Simulation summary

Formula  Case  Functional  Remark  sum of C atomic spin populations [electrons]  sum of O atomic spin populations [electrons]  sum of Sc atomic spin populations [electrons]  sum of Si atomic spin populations [electrons]
4H-SiC  Sc_Si–O_i center, 4H, charge +1, spin 1, on the quasi-cubic Si site, C1 symmetry  HSE06  the ground state is unsure  1.68  0.09  0.15  0.08